[rev-vdW-DF2 on r2SCAN+rVV10 geometries] amorphous Si42C10O64 cell representing H-free SiOC with 9 at.% C, reaction Si-C + HCl → Si-Cl + H-C of one molecule with one Si-C bond, Si–C 1.89 Å, one bond taken as typical, target Si linked to 2 O and 2 C, outgoing C linked to 4 Si at 84°/103°/112° to the bond (remark: not checked against measurements; the glass is a bond-switching model): energy of the molecular precursor state relative to the gas-phase molecule plus the empty glass = 1.54 eV
[r2SCAN on r2SCAN+rVV10 geometries] amorphous HfSiO4, reaction Si-O + HCl → Si-Cl + H-O of one molecule with one Si-O bond, at one 1.62 Å bond picked as typical, with the attacked Si bonded to 4 O, and the leaving O to 2 Si at an angle of 138° to the bond (remark: not checked against measurements; a learned potential made the glass; other bonds change too; the search is unsure in glasses with a metal): energy of the molecular precursor state relative to the gas-phase molecule plus the empty glass = 1.19 eV
[r2SCAN+rVV10] borophosphosilicate glass (BPSG) with 3 B and 2 P atoms per 14 Si atoms (Si28B6P4O75 cell), reaction Si-O + CH3OH → Si-OCH3 + H-O of one molecule with one Si-O bond, single site chosen for low TS energy, bond length: 1.66 Å, attacked Si coordination: 4 O, leaving O coordination: 1 P + 1 Si, bond angle at that O: 123° (remark: not checked against measurements; the glass is a bond-switching model; other bonds change too; includes a lasting rearrangement of the glass): energy of the molecular precursor state relative to the gas-phase molecule plus the empty glass = -0.63 eV
[rev-vdW-DF2 on r2SCAN+rVV10 geometries] vitreous Nb2O5, reaction Nb-O + NH3 → Nb-NH2 + H-O of one molecule with one Nb-O bond, single 1.84 Å bond picked for low TS energy, attacked Nb 5-fold coordinated by O, leaving O 2-fold coordinated by Nb, bond angle at that O 132° (remark: not checked against measurements; a learned potential made the glass; other bonds change too; the search is unsure in glasses with a metal): energy of the molecular precursor state relative to the gas-phase molecule plus the empty glass = -1.28 eV
[r2SCAN on r2SCAN+rVV10 geometries] vitreous Hf2Si2O5N2, reaction Hf-N + H2 → Hf-H + H-N of one molecule with one Hf-N bond, Hf–N site (2.05 Å, chosen for a low product energy): attacked Hf bonded to 3 N, 3 O, leaving N to 1 Si, 2 Hf, angles 116°, 130° relative to the bond (remark: not checked against measurements; a learned potential made the glass; the search is unsure in glasses with a metal): energy of the molecular precursor state relative to the gas-phase molecule plus the empty glass = 0.48 eV
[PBE0-D3(BJ) on r2SCAN+rVV10 geometries] a-SiO2 with OH:Si = 1:6 (Si36O75H6 cell), reaction Si-OH + H2S → Si-SH + H2O of one molecule with one Si-OH bond, reaction at Si in 4-fold O coordination, cleaving a representative 1.61 Å bond to O that links 1 H and 1 Si at an angle of 120° (remark: not checked against measurements; the glass is a bond-switching model): energy of the molecular precursor state relative to the gas-phase molecule plus the empty glass = -0.49 eV
[rev-vdW-DF2 on r2SCAN+rVV10 geometries] vitreous ZrSiO4, reaction Zr-O + NH3 → Zr-NH2 + H-O of one molecule with one Zr-O bond, one typical reaction site, bond length 2.19 Å, first shell of the attacked Zr: 7 O, of the leaving O: 1 Si and 2 Zr at 102° and 105° to the bond (remark: not checked against measurements; a learned potential made the glass; other bonds change too; the search is unsure in glasses with a metal; includes a lasting rearrangement of the glass): energy of the molecular precursor state relative to the gas-phase molecule plus the empty glass = 0.28 eV
[r2SCAN+rVV10] vitreous Al3O3N, reaction Al-O + NH3 → Al-NH2 + H-O of one molecule with one Al-O bond, one typical site, r(Al–O) = 1.77 Å, CN of attacked Al = 3 O + 1 N, CN of leaving O = 3 Al, θ(Al–O–Al) = 112°, 114° from the reacting bond (remark: not checked against measurements; a learned potential made the glass; other bonds change too; the search is unsure in glasses with a metal): energy of the molecular precursor state relative to the gas-phase molecule plus the empty glass = 0.73 eV
[PBE0-D3(BJ) on r2SCAN+rVV10 geometries] vitreous In2O3, reaction In-O + NH3 → In-NH2 + H-O of one molecule with one In-O bond, one reaction site selected for a low transition state, bond length 2.1 Å, 5 O on the attacked In, 4 In on the leaving O, angles to that bond at O of 109°, 122° and 123° (remark: not checked against measurements; a learned potential made the glass; other bonds change too; the search is unsure in glasses with a metal; includes a lasting rearrangement of the glass): energy of the molecular precursor state relative to the gas-phase molecule plus the empty glass = 0.43 eV
[rev-vdW-DF2 on r2SCAN+rVV10 geometries] amorphous SiOCN network in which 11% of the atoms are hydrogen (simulation cell Si40O40N18C10H14), reaction Si-C + H2S → Si-SH + H-C of one molecule with one Si-C bond, at one Si–C bond, 2.03 Å long, picked to give a low transition state, the attacked Si bound to 1 O, 1 N and 2 C and the leaving C bound to 4 Si at 99°, 115° and 116° to the bond (remark: not checked against measurements; the glass is a bond-switching model): energy of the molecular precursor state relative to the gas-phase molecule plus the empty glass = -0.55 eV
[PBE0-D3(BJ) on r2SCAN+rVV10 geometries] vitreous InGaZnO4, reaction In-O + H2 → In-H + H-O of one molecule with one In-O bond, site: one bond selected for low TS energy, length: 2.2 Å, attacked In neighbours: 5 O, leaving O neighbours: 2 Zn + 2 In, angles to the bond at O: 103°, 104°, 105° (remark: not checked against measurements; a learned potential made the glass; other bonds change too; the search is unsure in glasses with a metal; includes a lasting rearrangement of the glass): energy of the molecular precursor state relative to the gas-phase molecule plus the empty glass = 0.92 eV
[r2SCAN+rVV10] hydrogenated amorphous silicon carbonitride (a-SiCN:H, 21 at.% H, Si46N32C26H28 cell), reaction Si-H + HBr → Si-Br + H2 of one molecule with one Si-H bond, one site selected for low TS energy, d(Si–H) = 1.49 Å, attacked Si with 1 H and 3 C neighbors, leaving H with 1 Si (remark: not checked against measurements; the glass is a bond-switching model; this glass's gap and easiest reactions may be those of defects): energy of the molecular precursor state relative to the gas-phase molecule plus the empty glass = -0.16 eV